{"formula": "wurtzite GaN", "case": "complex of a Mn substitutional on Ga and a Ca substitutional on Ga, charge +1, spin 1, about Cs symmetry, nucleus: Ga with 4 N at 1.91 to 2.02 Å, 3.25 Å from the atom with the most spin, mean of 2 alike", "xc": "DD-PBE0 on HSE06 geometries", "quadrupole coupling eQVzz/h of ⁶⁹Ga [MHz]": 31.6, "net spin on the atom (in its Voronoi cell) [electrons]": 0.010}